Calculated properties

compound	case	theory	remark	solute trapping energy at the most stable trap site relative to an interstitial site in bulk Ta, negative if trapped [eV]
C at the Σ3 (111)[1-10] symmetric tilt grain boundary in bcc Ta	one solute atom per 0.76 nm²	r2SCAN	this method missed its lab check	-0.82